Calculations on a neutral Ag interstitial in rhombohedral Ag1 Bi1 Sn1 in #166 (24-atom cell) with optB88-vdW yield a mean density of states in a window of roughly ±0.4 eV centred on E$_F$ of 0.323 states/eV per atom.
With GGA-PBEsol, we obtain for a Be-for-Si substitution in tetragonal ditantalum silicide (Ta$_2$Si) in #140 (25% Be) a mean density of states in a window of roughly ±0.4 eV centred on E$_F$ of 0.511 states/eV per atom.
With HSE06 hybrid DFT, we obtain for tetragonal Cd1 K2 S4 Sn1 in #82 an average volume per atom of 29.6 A^3/atom.
Calculations on a neutral S antisite on the Sn site (site 2 of 2) in trigonal Hf3 S3 Se7 Sn2 in #156 (45-atom cell, from the pure elements) with AM05 (remark: doubtful: it includes the strain energy of another functional's geometry) yield an E$_{form}$ of 2.14 eV.